{"compound": "LaLuCu2O4", "space_group": "P-3m1", "method": "PBEsol", "electron band mass [m_e]": 0.77}